Computed values

## trigonal Ti₃Fe₄Sb₃ (P3m1)
r²SCAN results
mass density: 7.59 g/cc
energy relative to the most stable decomposition products: 88 meV/atom
E_coh: 4.29 eV atom⁻¹
density of states at the Fermi level: 0.54 per eV per atom

## orthorhombic ThTeI₂ (Pnma)
r²SCAN+D4 results
cell volume per atom: 42 Å³/atom